{"compound": "Ru3SnTi2", "space_group": "P-3m1, No. 164", "method": "PET-OMat-S (machine-learned potential)", "remark": "without LO-TO splitting", "maximum zone-center phonon frequency (no LO-TO splitting) [1/cm]": 249}
{"compound": "RhSiV6", "space_group": "Pm-3, No. 200", "method": "PBEsol", "remark": "without LO-TO splitting", "maximum zone-center phonon frequency (no LO-TO splitting) [1/cm]": 339}
{"compound": "LuO6SbTi", "space_group": "P312, No. 149", "method": "PBEsol", "remark": "without LO-TO splitting", "maximum zone-center phonon frequency (no LO-TO splitting) [1/cm]": 671}
{"compound": "InSbS3", "space_group": "C2/m", "method": "r²SCAN+D3(BJ)", "remark": "without LO-TO splitting", "maximum zone-center phonon frequency (no LO-TO splitting) [1/cm]": 322}
{"compound": "K2Li2ZrTe4", "space_group": "C222", "method": "r2SCAN", "remark": "without LO-TO splitting", "maximum zone-center phonon frequency (no LO-TO splitting) [1/cm]": 375}
{"compound": "AlCoIrNi", "space_group": "Pmmm, No. 47", "method": "PBEsol", "remark": "without LO-TO splitting", "maximum zone-center phonon frequency (no LO-TO splitting) [1/cm]": 341}
{"compound": "ClN2Sr2", "space_group": "C2/c, No. 15", "method": "MACE-MPA-0 (machine-learned potential)", "remark": "without LO-TO splitting", "maximum zone-center phonon frequency (no LO-TO splitting) [1/cm]": 1260}
{"compound": "ordered In0.75Ga0.25As0.75Sb0.25", "space_group": "Pmm2, No. 25", "system": "fixed In3GaP3Sb cell", "method": "PBEsol", "remark": "without LO-TO splitting", "maximum zone-center phonon frequency (no LO-TO splitting) [1/cm]": 265}